Compound  Symmetry  System  Functional  Result  measured
Pt2NCl  No. 115  bromine incorporated on the chlorine sublattice, on 1 of 8 sublattice sites  DFT-PBEsol  lattice constant a 3.040 Å; lattice constant c 6.556 Å; mean distance from the doped site to its 4 nearest neighbours 2.526 Å; change in volume per atom 0.938 %  -
SnBeP2  No. 122  -  DFT-PBEsol  lattice constant a 5.372 Å; lattice constant c 10.82 Å; density 4.034 g/cm³; mean distance to the nearest neighbour 2.259 Å; shortest distance between two atoms 2.174 Å  -
Sn2ZnAuMg2  No. 160  -  DFT-PBEsol  lattice constant a 4.507 Å; lattice constant c 22.22 Å  -
Al2Ga3Sb5  No. 160  -  DFT-PBE  lattice constant a 4.399 Å; lattice constant c 53.81 Å; density 4.818 g/cm³; mean distance to the nearest neighbour 2.691 Å; shortest distance between two atoms 2.687 Å  -
HfCuRbN2  No. 115  palladium incorporated on the copper sublattice, on 1 of 6 sublattice sites  DFT-PBE  lattice constant a 3.801 Å; lattice constant c 6.647 Å; mean distance from the doped site to its 4 nearest neighbours 2.263 Å; change in volume per atom 1.952 %  -
Hg5S4Te  No. 119  -  DFT-r2SCAN  lattice constant a 4.314 Å; lattice constant c 29.98 Å  -
rock-salt PbTe  Fm-3m  In substituting for Pb, 1 in 16  DFT-PBEsol  lattice constant a 6.431 Å; mean distance from the doped site to its 6 nearest neighbours 3.162 Å; change in volume per atom -0.672 %  -
Hf  No. 63  substitutional zirconium, 3.12% Zr doping, +0.75% biaxial strain in the (10-10) plane  DFT-PBEsol  lattice constant a 3.180 Å; lattice constant b 5.441 Å; lattice constant c 5.027 Å; mean distance from the doped site to its 12 nearest neighbours 3.143 Å; change in volume per atom 0.035 %  -
CdPbSSe  No. 160  bismuth incorporated on the lead sublattice, on 1 of 7 sublattice sites  DFT-PBEsol  lattice constant a 4.063 Å; lattice constant c 19.92 Å; mean distance from the doped site to its 6 nearest neighbours 2.908 Å; change in volume per atom -0.050 %  -
WCrSe4  P-6m2  As substituting for Se (next to 3 W), 1 in 16  rev-vdW-DF2  lattice constant a 3.267 Å; lattice constant c 12.64 Å; mean distance from the doped site to its 3 nearest neighbours 2.535 Å; change in volume per atom -1.313 %  -
Al2GaIn3N6  No. 1  carbon incorporated on the nitrogen sublattice (site 2 of 6), on 1 of 12 sublattice sites  DFT-r2SCAN  lattice constant a 3.287 Å; lattice constant b 5.414 Å; lattice constant c 8.988 Å; mean distance from the doped site to its nearest neighbour 1.924 Å; change in volume per atom 0.835 %  -
NbTaC2  No. 166  -  DFT-PBE  lattice constant a 3.169 Å; lattice constant c 15.53 Å  -
VTi2ZrC4  No. 47  -  DFT-PBE  lattice constant a 3.097 Å; lattice constant b 4.415 Å; lattice constant c 6.210 Å  -
HfAg4S4  No. 121  phosphorus incorporated on the sulfur sublattice, on 1 of 16 sublattice sites  DFT-PBE  lattice constant a 6.108 Å; lattice constant c 11.40 Å; mean distance from the doped site to its 5 nearest neighbours 2.480 Å; change in volume per atom -0.077 %  -
TiSTe  No. 156  -  PBE+D3(BJ)  lattice constant a 3.515 Å; lattice constant c 6.107 Å; density 5.272 g/cm³; mean distance to the nearest neighbour 2.521 Å; mean distance from Te to its 3 nearest neighbours 2.778 Å  -
Pb5SeTe4  No. 69  silver incorporated on the lead sublattice (next to 4 Se and 2 Te), on 1 of 15 sublattice sites  DFT-PBE  lattice constant a 6.428 Å; lattice constant b 6.572 Å; lattice constant c 32.35 Å; mean distance from the doped site to its 6 nearest neighbours 3.150 Å; change in volume per atom -0.536 %  -
SnZrHfSe6  No. 156  arsenic incorporated on the selenium sublattice (site 1 of 6), on 1 of 24 sublattice sites  PBE+D3(BJ)  lattice constant a 3.754 Å; lattice constant c 18.19 Å; mean distance from the doped site to its 3 nearest neighbours 2.721 Å; change in volume per atom -0.424 %  -
BiI  No. 2  tellurium incorporated on the iodine sublattice (site 4 of 4), on 1 of 16 sublattice sites  PBE+D3(BJ)  lattice constant a 4.387 Å; lattice constant b 7.416 Å; lattice constant c 19.87 Å; mean distance from the doped site to its 2 nearest neighbours 2.995 Å; change in volume per atom -1.333 %  -
CuAlAsI  I212121  S substituting for As, 12.5% S  DFT-PBE  lattice constant a 5.876 Å; lattice constant b 5.950 Å; lattice constant c 12.13 Å; mean distance from the doped site to its 4 nearest neighbours 2.377 Å; change in volume per atom 0.204 %  -
MoTaN2  No. 164  -  DFT-PBEsol  lattice constant a 2.863 Å; lattice constant c 5.735 Å; density 12.44 g/cm³; mean distance to the nearest neighbour 2.183 Å; shortest distance between two atoms 2.179 Å  -
β1-NiZn  P4/mmm  -  DFT-r2SCAN  lattice constant a 2.699 Å; lattice constant c 3.186 Å; density 8.880 g/cm³; mean distance to the nearest neighbour 2.486 Å; shortest distance between two atoms 2.486 Å  a = 3.87 Å (L1_0, face-centred tetragonal cell)
Al2Cr3Ti3C4  No. 156  -  DFT-PBE  lattice constant a 2.997 Å; lattice constant c 17.86 Å  -
Si2CGe  No. 156  arsenic incorporated on the germanium sublattice, on 1 of 9 sublattice sites  DFT-r2SCAN  lattice constant a 3.460 Å; lattice constant c 5.880 Å; mean distance from the doped site to its 4 nearest neighbours 2.318 Å; change in volume per atom 0.225 %  -
Si3GeSn2  No. 44  -  DFT-PBEsol  lattice constant a 4.114 Å; lattice constant b 4.131 Å; lattice constant c 17.59 Å; density 4.380 g/cm³; mean distance to the nearest neighbour 2.498 Å; mean distance from Ge to its 4 nearest neighbours 2.530 Å  -